Simulation summary

Calculations on Sc₂CoGaGe (scandium cobalt gallium germanide) [C2/m] with r²SCAN yield a density of states within about 0.2 eV of the Fermi level of 0.593 states/eV per atom.